Calculated properties

compound	space group	theory	closest O–H contact distance [Å]	closest Ir–O contact distance [Å]	closest H–Cl contact distance [Å]	closest Ir–Cl contact distance [Å]	closest K–Cl contact distance [Å]
K2IrCl5·H2O	Pnma, no. 62	r2SCAN	0.98	2.08	2.13	2.33	3.21